DFT results

Al2HfVN4 (R3m, rhombohedral) by GGA-PBEsol => formation energy from the elements -1.39 eV per atom
Y5Sc3Sb6As2 (R-3m, rhombohedral) by GGA-PBEsol => formation energy from the elements -1.15 eV per atom
Mo4Te5S3 (Cm, monoclinic) by optB88-vdW (remark: doubtful: it includes the strain energy of another functional's geometry) => formation energy from the elements -0.49 eV per atom
W4IrPt3 (Fmm2, orthorhombic) by GGA-PBEsol => formation energy from the elements -0.29 eV per atom